UNiSb2 (P4/nmm) was studied in r2SCAN+rVV10, where its γ (most stable face and termination) equals 0.82 J/m^2 and its work function of the most stable termination of the lowest-energy surface equals 5.22 eV. rhombohedral Pd3 Te8 (No. 148) was studied in r²SCAN, where its γ (most stable face and termination) equals 0.19 J/m^2 and its work function of the most stable termination of the lowest-energy surface equals 4.89 eV.